r²SCAN predicts that alpha-germanium telluride [R3m] has a computed E_g^dir of 0.857 eV. r²SCAN+D3(BJ)-ATM predicts that Hg3Cd3Se2Te4 [C222] (remark: doubtful: the gap is so narrow that the bands may be inverted) has a hole effective mass (harmonic mean over directions) of 0.070 mₑ. r²SCAN+D3(BJ)-ATM predicts that Ga6NP5 [Pmm2] has a volume of 18.4 A^3/atom. HSE predicts that Pt2P3N [P2_1] has a theoretical density of 9.876 g/cc, a nearest-neighbor distance averaged over all atoms of 2.039 angstrom, a unit-cell edge length a of 5.490 angstrom, a b-axis lattice constant of 5.505 angstrom, a unit-cell edge length c of 5.531 angstrom and a lattice angle β of the conventional cell of 90.83 °. r²SCAN+D3(BJ)-ATM gives LuFrO2 [P6_3/mmc] an effective mass of electrons of 0.39 mₑ. r²SCAN+SOC predicts that antiperovskite Sr3SnO [Pm-3m] has a volume of 27.2 A^3/atom. rVV10 gives CdPbSnO2Cl2 [Cm] an effective mass of electrons of 0.49 mₑ. r²SCAN+SOC gives Al5GaP5As [Cm] a volume of 20.9 A^3/atom. HSE predicts that Hg3BeTeS3 [R3m] has a computed E_g^dir of 1.276 eV. r²SCAN predicts that PdCoMn4Ta6 [I4/mmm] (remark: without LO-TO splitting) has a highest optical phonon frequency at Γ of 293 cm⁻¹. PET-OMat-S (machine-learned potential) predicts that HgNaCsTe2 [I-4m2] (remark: without LO-TO splitting) has a highest optical phonon frequency at Γ of 185 cm⁻¹. r²SCAN+D3(BJ) gives Hf2Al3YN4 [Cm] a volume of 12.8 A^3/atom. r²SCAN predicts that Mg6SSe2Te3 [Pm] (ε_biax = +1.2% in the (100) plane) has a unit-cell edge length a of 7.443 angstrom, a b-axis lattice constant of 4.410 angstrom, a unit-cell edge length c of 10.76 angstrom, a theoretical density of 3.380 g/cc, a nearest-neighbor distance averaged over all atoms of 2.603 angstrom and a minimum first-shell coordination distance d_min of S of 2.496 angstrom. HSE gives ordered TiS1.25Te0.75 [P3m1] a computed bandgap energy of 0.00 eV. HSE gives Sn8AuAgIr2 [I4/mmm] (+6.75% [001]/[100] shear strain) a density of electronic states g(E) within roughly 0.4 eV on either side of the Fermi level of 0.355 states/eV per atom, a ΔE vs. the undeformed cell of 8.286 meV/atom and a shear stress of 1.608 GPa. DFT-LDA gives Al3InN3As [R3m] (ε_biax = +1.5% in the (0001) plane) (remark: doubtful) a ΔE vs. the undeformed cell of 3.585 meV/atom. r²SCAN gives Au3FrS2 [P-3m1] an E_f of -0.57 eV/atom. r²SCAN gives ZrSi4C2Ge3 [Imm2] a lowest zone-center optical phonon frequency (negative if imaginary) of 87.25 cm⁻¹. r²SCAN predicts that ordered Mg0.4Cd0.6S [R3m] (ε_biax = +0.75% in the (0001) plane) has a computed bandgap energy of 2.15 eV. r²SCAN gives LaMn2AlGaC [P4mm] (remark: doubtful) a lowest zone-center optical phonon frequency (negative if imaginary) of 142.5 cm⁻¹. GGA-PBEsol gives Bi2Eu3 [P-3m1] a theoretical density of 8.141 g/cc, a nearest-neighbor distance averaged over all atoms of 3.294 angstrom, a unit-cell edge length a of 5.519 angstrom, a unit-cell edge length c of 6.758 angstrom and an average distance from the Eu site to its first coordination shell of 3.656 angstrom. MACE-MPA-0+D3(BJ) (machine-learned potential) gives MgCdS2 [P-4m2] a volume of 23.8 A^3/atom. MACE-MPA-0 (machine-learned potential) predicts that Cs4Cd2Se3S [Cm] has a v_t (polycrystal) of 1.168 km s⁻¹ and a Debye temperature from elastic constants of 115.0 K. PET-OMAD-S (machine-learned potential) predicts that ordered Ta0.75Nb0.25 [Cmcm] has an E_f of 0.00 eV/atom. r²SCAN+SOC gives AgCuIn [I4mm] (-4.5% biaxial strain in the (100) plane) a density of electronic states g(E) within roughly 0.2 eV on either side of the Fermi level of 0.238 states/eV per atom, an average band velocity magnitude at E_F of 12.22 10⁵ m/s, a ΔE vs. the undeformed cell of 3.629 meV/atom and an average in-plane stress (σ_xx + σ_yy)/2 (tensile > 0) of -0.911 GPa. HSE predicts that GaYN2 [P2/m] has an effective mass of electrons of 0.18 mₑ. GGA-PBEsol predicts that InZr4SiN2 [P-6m2] has a density of electronic states g(E) within roughly 0.2 eV on either side of the Fermi level of 0.407 states/eV per atom. Experiment gives CuI (F-43m) a band gap of 3.1 eV (γ, direct). QSGW gives marshite (copper(I) iodide) a computed bandgap energy of 3.48 eV. GGA-PBEsol predicts that Nb3AsP2 [P-6m2] has a lowest zone-center optical phonon frequency (negative if imaginary) of 155.6 cm⁻¹. HSE predicts that Sr2BaH3O3Br3 [R3] has a computed bandgap energy of 5.58 eV. MACE-MPA-0 (machine-learned potential) gives TiNbAl4 [F-43m] an E_f of -0.33 eV/atom. GGA-PBEsol predicts that Sc2Zr2O7 [Fd-3m] has an isotropic Poisson ratio (VRH) of 0.298, a longitudinal wave velocity of the polycrystalline aggregate of 7.625 km s⁻¹, a v_t (polycrystal) of 4.091 km s⁻¹ and a Debye temperature from elastic constants of 596.2 K.